- orthorhombic IrFeLa2Si4 (space group Amm2, No. 38): r2SCAN La 5d partial density of states at the Fermi level per eV per La atom 0.51, La 4f partial density of states at the Fermi level per eV per La atom 0.084, Fe 3d partial density of states at the Fermi level per eV per Fe atom 0.97, Ir 5d partial density of states at the Fermi level per eV per Ir atom 0.32, Si 3p partial density of states at the Fermi level per eV per Si atom 0.17
- rhombohedral Rh3Cu3Se8 (space group R-3m, No. 166): r2SCAN Cu 3d partial density of states at the Fermi level per eV per Cu atom 0.51, Rh 4d partial density of states at the Fermi level per eV per Rh atom 0.74, Se 4p partial density of states at the Fermi level per eV per Se atom 0.88
- orthorhombic Fe7Ta2 (space group Fmmm, No. 69): r2SCAN Ta 5d partial density of states at the Fermi level per eV per Ta atom 0.49, Fe 3d partial density of states at the Fermi level per eV per Fe atom 0.41
- hexagonal V3MnS6 (space group P6322, No. 182): r2SCAN Mn 3d partial density of states at the Fermi level per eV per Mn atom 0.13, V 3d partial density of states at the Fermi level per eV per V atom 0.93, S 3p partial density of states at the Fermi level per eV per S atom 0.083
- Ca6Zn5Sn (space group Immm): r2SCAN Ca 3d partial density of states at the Fermi level per eV per Ca atom 0.51, Zn 3d partial density of states at the Fermi level per eV per Zn atom 0.005, Sn 5s partial density of states at the Fermi level per eV per Sn atom 0.032, Sn 5p partial density of states at the Fermi level per eV per Sn atom 0.33
- CaY15O24 (space group C2): r2SCAN Ca 3d partial density of states at the Fermi level per eV per Ca atom 0.031, Y 4d partial density of states at the Fermi level per eV per Y atom 0.020, O 2p partial density of states at the Fermi level per eV per O atom 0.55
- tetragonal Sn4InAu3Ba2 (space group P-4m2, No. 115): r2SCAN Ba 5d partial density of states at the Fermi level per eV per Ba atom 0.31, Au 5d partial density of states at the Fermi level per eV per Au atom 0.10, In 5s partial density of states at the Fermi level per eV per In atom 0.064, In 5p partial density of states at the Fermi level per eV per In atom 0.16, Sn 5s partial density of states at the Fermi level per eV per Sn atom 0.050, Sn 5p partial density of states at the Fermi level per eV per Sn atom 0.45
- tetragonal Ag3Pt (space group P4/mmm, No. 123): r2SCAN Pt 5d partial density of states at the Fermi level per eV per Pt atom 0.44, Ag 4d partial density of states at the Fermi level per eV per Ag atom 0.056
- TiV6W5 (space group Immm): r2SCAN Ti 3d partial density of states at the Fermi level per eV per Ti atom 1.33, V 3d partial density of states at the Fermi level per eV per V atom 0.97, W 5d partial density of states at the Fermi level per eV per W atom 0.50
- rhombohedral GaZnRhSr (space group R3m, No. 160): r2SCAN Sr 4d partial density of states at the Fermi level per eV per Sr atom 0.36, Rh 4d partial density of states at the Fermi level per eV per Rh atom 0.43, Zn 3d partial density of states at the Fermi level per eV per Zn atom 0.011, Ga 4s partial density of states at the Fermi level per eV per Ga atom 0.035, Ga 4p partial density of states at the Fermi level per eV per Ga atom 0.56
- orthorhombic Al9Ga2Zr4Si (space group Pmmm, No. 47): r2SCAN Zr 4d partial density of states at the Fermi level per eV per Zr atom 0.57, Ga 4s partial density of states at the Fermi level per eV per Ga atom 0.031, Ga 4p partial density of states at the Fermi level per eV per Ga atom 0.14, Al 3p partial density of states at the Fermi level per eV per Al atom 0.11, Si 3p partial density of states at the Fermi level per eV per Si atom 0.23
- monoclinic Ag7Pt5 (space group Pm, No. 6): r2SCAN Pt 5d partial density of states at the Fermi level per eV per Pt atom 0.63, Ag 4d partial density of states at the Fermi level per eV per Ag atom 0.050
- rhombohedral Au2CuSr (space group R-3m, No. 166): r2SCAN Sr 4d partial density of states at the Fermi level per eV per Sr atom 0.30, Cu 3d partial density of states at the Fermi level per eV per Cu atom 0.075, Au 5d partial density of states at the Fermi level per eV per Au atom 0.046
- MgGa8Al2 (space group P-1): r2SCAN Ga 4s partial density of states at the Fermi level per eV per Ga atom 0.11, Ga 4p partial density of states at the Fermi level per eV per Ga atom 0.27, Al 3p partial density of states at the Fermi level per eV per Al atom 0.22
- Hf2V2Rh (space group I4/mmm): r2SCAN Hf 5d partial density of states at the Fermi level per eV per Hf atom 0.58, V 3d partial density of states at the Fermi level per eV per V atom 0.90, Rh 4d partial density of states at the Fermi level per eV per Rh atom 0.42
- rhombohedral GaNi8Hf3 (space group R3m, No. 160): r2SCAN Hf 5d partial density of states at the Fermi level per eV per Hf atom 0.43, Ni 3d partial density of states at the Fermi level per eV per Ni atom 0.60, Ga 4s partial density of states at the Fermi level per eV per Ga atom 0.051, Ga 4p partial density of states at the Fermi level per eV per Ga atom 0.40
- tetragonal BiIn2Sb (space group P-4m2, No. 115): r²SCAN+rVV10 In 5s partial density of states at the Fermi level per eV per In atom 0.00, In 5p partial density of states at the Fermi level per eV per In atom 0.001, Bi 6s partial density of states at the Fermi level per eV per Bi atom 0.00, Bi 6p partial density of states at the Fermi level per eV per Bi atom 0.008, Sb 5s partial density of states at the Fermi level per eV per Sb atom 0.00, Sb 5p partial density of states at the Fermi level per eV per Sb atom 0.007
- tetragonal Pt2CrNb (space group P4/mmm, No. 123): r2SCAN Nb 4d partial density of states at the Fermi level per eV per Nb atom 0.84, Cr 3d partial density of states at the Fermi level per eV per Cr atom 1.28, Pt 5d partial density of states at the Fermi level per eV per Pt atom 0.49
- tetragonal ordered Zr0.5Ti1.5Ge (space group I4mm, No. 107): r2SCAN Zr 4d partial density of states at the Fermi level per eV per Zr atom 0.64, Ti 3d partial density of states at the Fermi level per eV per Ti atom 0.78, Ge 4s partial density of states at the Fermi level per eV per Ge atom 0.005, Ge 4p partial density of states at the Fermi level per eV per Ge atom 0.081
- trigonal Ga2Rh2MgSc (space group P-3m1, No. 164): r2SCAN Sc 3d partial density of states at the Fermi level per eV per Sc atom 0.39, Rh 4d partial density of states at the Fermi level per eV per Rh atom 0.25, Ga 4s partial density of states at the Fermi level per eV per Ga atom 0.041, Ga 4p partial density of states at the Fermi level per eV per Ga atom 0.19
- monoclinic Ni2Sc3Y (space group C2/m, No. 12): r2SCAN Y 4d partial density of states at the Fermi level per eV per Y atom 0.66, Sc 3d partial density of states at the Fermi level per eV per Sc atom 0.70, Ni 3d partial density of states at the Fermi level per eV per Ni atom 0.43
- monoclinic RuVP (space group P21/m, No. 11): r2SCAN V 3d partial density of states at the Fermi level per eV per V atom 0.77, Ru 4d partial density of states at the Fermi level per eV per Ru atom 0.35, P 3p partial density of states at the Fermi level per eV per P atom 0.083
- monoclinic ZnPdSr4 (space group C2/c, No. 15): r2SCAN Sr 4d partial density of states at the Fermi level per eV per Sr atom 0.73, Pd 4d partial density of states at the Fermi level per eV per Pd atom 0.079, Zn 3d partial density of states at the Fermi level per eV per Zn atom 0.005
- Ir (space group P63/mmc): r2SCAN Ir 5d partial density of states at the Fermi level per eV per Ir atom 0.90
- tetragonal RhCa2SrBa (space group P4/mmm, No. 123): r2SCAN Ba 5d partial density of states at the Fermi level per eV per Ba atom 0.72, Sr 4d partial density of states at the Fermi level per eV per Sr atom 0.50, Ca 3d partial density of states at the Fermi level per eV per Ca atom 0.28, Rh 4d partial density of states at the Fermi level per eV per Rh atom 0.12
- Mg6AuZn2 (space group P-3m1): r2SCAN Au 5d partial density of states at the Fermi level per eV per Au atom 0.038, Zn 3d partial density of states at the Fermi level per eV per Zn atom 0.004
- tetragonal Ru2Mg5La (space group P42/ncm, No. 138): r2SCAN La 5d partial density of states at the Fermi level per eV per La atom 0.43, La 4f partial density of states at the Fermi level per eV per La atom 0.085, Ru 4d partial density of states at the Fermi level per eV per Ru atom 0.57
- Cu2HfGe (space group Cmcm): r2SCAN Cu 3d partial density of states at the Fermi level per eV per Cu atom 0.079, Hf 5d partial density of states at the Fermi level per eV per Hf atom 0.77, Ge 4s partial density of states at the Fermi level per eV per Ge atom 0.011, Ge 4p partial density of states at the Fermi level per eV per Ge atom 0.11
- tetragonal Ga2InTi6 (space group P42/mnm, No. 136): r2SCAN Ti 3d partial density of states at the Fermi level per eV per Ti atom 0.48, In 5s partial density of states at the Fermi level per eV per In atom 0.016, In 5p partial density of states at the Fermi level per eV per In atom 0.11, Ga 4s partial density of states at the Fermi level per eV per Ga atom 0.009, Ga 4p partial density of states at the Fermi level per eV per Ga atom 0.17
- monoclinic ZnPtRh2 (space group Cm, No. 8): r2SCAN Rh 4d partial density of states at the Fermi level per eV per Rh atom 1.19, Pt 5d partial density of states at the Fermi level per eV per Pt atom 0.61, Zn 3d partial density of states at the Fermi level per eV per Zn atom 0.016
- rhombohedral Sc3YCa3Te8 (space group R-3m, No. 166): r²SCAN+rVV10 Ca 3d partial density of states at the Fermi level per eV per Ca atom 0.22, Y 4d partial density of states at the Fermi level per eV per Y atom 0.38, Sc 3d partial density of states at the Fermi level per eV per Sc atom 1.29, Te 5s partial density of states at the Fermi level per eV per Te atom 0.003, Te 5p partial density of states at the Fermi level per eV per Te atom 0.048
- hexagonal Sn3GaZr5 (space group P63/mcm, No. 193): r2SCAN Zr 4d partial density of states at the Fermi level per eV per Zr atom 0.91, Ga 4s partial density of states at the Fermi level per eV per Ga atom 0.008, Ga 4p partial density of states at the Fermi level per eV per Ga atom 0.32, Sn 5s partial density of states at the Fermi level per eV per Sn atom 0.007, Sn 5p partial density of states at the Fermi level per eV per Sn atom 0.14